Simulation summary

We ran LDA on r2SCAN+rVV10 geometries on a wurtzite Al₀.₆₇Sc₀.₃₃N(0001) film sandwiched between two W(110) electrodes under short-circuit boundary conditions (8 cation planes thick, ordered alloy with zigzag chains of the rarer cation, bcc W strained to fit the film, abrupt single-domain model, polarized from bottom to top, with one N moved from the film's outermost layer into the electrode at the bottom interface, one per 83 Å², neutral cell) (remark: not checked against measurements) and found that its N transfer energy from the film into the electrode is 1.60 eV.